Computed values

RPBE run on stepped V(110) surface with a single Ag adatom at a close-packed step (remark: the same calculation in r2SCAN+rVV10 missed its lab check on barriers) finished: hop barrier on the terrace at the top of the step = 0.171 eV, migration barrier along the step bottom, by hopping = 0.157 eV, barrier for adatom descent by rolling over the step edge, from the upper-edge site = 0.544 eV, additional step-edge barrier for hopping down, taken as descent saddle energy minus terrace saddle energy = 0.507 eV, descent saddle-point energy for the exchange mechanism, relative to the upper-edge adsorption site = 0.539 eV, Ehrlich–Schwoebel barrier for exchange (step-descent saddle energy minus terrace saddle energy) = 0.502 eV